ordered Hg0.25Zn0.5Cd0.25Te (Pm) by optB88-vdW (remark: doubtful: it includes the strain energy of another functional's geometry) → energy of mixing from HgZn3Te4 and HgCd3Te4 in the Pmm2 structure 2.977 meV/atom